Simulation summary

According to r²SCAN, FeRh$_2$Zn (Fm$\bar{3}$m) has a density of 10.24 g/cm³, an energy above competing phases of -27 meV/atom, a cohesive energy of 4.65 eV/atom and a states at Fermi level of 0.37 per eV per atom.